First-principles data

Calculations on the saddle point for acidic hydrolysis of the Al-N bond in Al(OH)2(H2O)-NH2, a cluster model of AlN, by H3O⁺ in water (3 further explicit waters, etchant at 1 mol/L, hydrolysis; at this point: Al-N breaks and H transfer) with B3LYP-D4/C-PCM yield a Al-N distance (bond to the leaving group) of 2.875 Å and a magnitude of the imaginary frequency of 207 cm-1.